Ag2ZnSnS3Te [Cm, #8], Cm ordering, 50% unlike pairs by HSE06 (remark: doubtful: it includes the strain energy of another functional's geometry) → energy per atom referenced to the Cm-ordered phase with 100% unlike pairs 43.38 meV/atom